L12 Cu₃Ag (Pm3̄m); PET-MAD-S 1.6 (machine-learned potential); energy of formation 0.09 eV/atom
trigonal Mg₂Pd₃Sb (P3̄m1); HSEsol; volume 16.1 Å³/atom
cubic WO₃; CHGNet 0.3.0 (machine-learned potential); lowest optical phonon at the zone centre (negative if imaginary) -157.7 cm⁻¹
rhombohedral Mo₂Cr₃Fe (R3̄m); PET-OMat-S (machine-learned potential); bulk modulus 220 GPa
BeCdZn2Te4 (P-4m2); PET-OMat-S (machine-learned potential); lowest optical phonon at the zone centre (negative if imaginary) 37.95 cm⁻¹; mean lattice thermal conductivity at 300 K 5.807 W/(m K); lattice thermal conductivity across the c axis at 300 K 6.648 W/(m K); lattice thermal conductivity along the c axis at 300 K 4.125 W/(m K); mean lattice thermal conductivity at 300 K with a single isotope of each element 5.988 W/(m K)
tetragonal PbGaAlS₄ (P4/nbm); DFT-PBEsol; energy of formation -0.82 eV/atom
trigonal RbPbSbBr₆ (P312); DFT (r2SCAN); mean electron mass 0.67 m_e
tetragonal Pd₂SSe (P4̄m2); rSCAN (remark: doubtful: it includes the strain energy of another functional's geometry); energy of formation -0.39 eV/atom
tetragonal BeO (I4/m), +4.5% biaxial strain in the (001) plane; r2SCAN50; calculated band gap 10.98 eV; vs experiment: unstrained BeO (P63mc): band gap = 10.6 eV
tetragonal Ca₆MgCd₃Ga₂ (I4mm); SOGGA; density of states within about 0.4 eV of the Fermi level 0.589 states/eV per atom
TlClBr2 (P1); r2SCAN+D4+SOC; calculated smallest direct gap 1.959 eV
hexagonal AuYO₂ (P6₃/mmc); rSCAN; density of states within about 0.2 eV of the Fermi level 0.112 states/eV per atom
rhombohedral In₄Te₂SeS (R3m); HSE06+D3; lattice constant a 4.143 Å; lattice constant c 51.94 Å; density 5.327 g/cm³; mean distance to the nearest neighbour 2.711 Å
rhombohedral InAu₂Sb (R3̄m), +2.4% uniaxial strain along [1-100], other dimensions held; PET-OMat-S (machine-learned potential) (remark: doubtful: it relaxed to a cell whose proportions differ from the given one's by over 8%); lowest optical phonon at the zone centre (negative if imaginary) 63.09 cm⁻¹
tetragonal Cs₂AlCl₅ (P4/mmm); DFT (r2SCAN) (remark: without LO-TO splitting); top optical phonon 379 cm-1
tetragonal KAg₂CuO₂ (I4/mmm); DFT (r2SCAN); volume 16.5 Å³/atom